| Compound | Symmetry | Method | Average nearest-neighbor distance around Cl (CN = 2) [Å] | Average nearest-neighbor distance around Br (CN = 2) [Å] |
|---|---|---|---|---|
| Os2O2BrCl3 | C2 | r2SCAN+D3(BJ) | 2.401 | 2.514 |